Computed values

Formula; Space group; System; Method; Remark; Result
Ta2N; P-31m; dissolved Au, rich limits set by the pure elements or spontaneous vacancies, ignoring other compounds; r²SCAN; not checked against measurements; "equilibrium activation energy of diffusion as an interstitial, from its most stable site (Ta-rich) 5.43 eV; equilibrium activation energy of diffusion as an interstitial, from its most stable site (N-rich) 6.97 eV"
TiSi₂; Fddd, #70; Fe dissolved, Δμ_i ≤ 0 and vacancy E_f ≥ 0 as the only bounds on the rich limits, no limits from other compounds; RPBE on r²SCAN geometries; not checked against measurements; "equilibrium activation energy of diffusion as an interstitial, from its most stable site (Ti-rich) 2.18 eV; equilibrium activation energy of diffusion as an interstitial, from its most stable site (Si-rich) 2.84 eV"
NiSi; Pnma; dissolved Co, rich limits set by the pure elements or spontaneous vacancies, ignoring other compounds; PBEsol on r²SCAN geometries; not checked against measurements; "equilibrium activation energy of diffusion as an interstitial, from its most stable site (Ni-rich) 3.11 eV; equilibrium activation energy of diffusion as an interstitial, from its most stable site (Si-rich) 4.30 eV"
HfN; Fm3̄m, #225; Ni dissolved, Δμ_i ≤ 0 and vacancy E_f ≥ 0 as the only bounds on the rich limits, no limits from other compounds; r²SCAN; not checked against measurements; "equilibrium activation energy of diffusion as an interstitial, from its most stable site (Hf-rich) 5.49 eV; equilibrium activation energy of diffusion as an interstitial, from its most stable site (N-rich) 5.43 eV"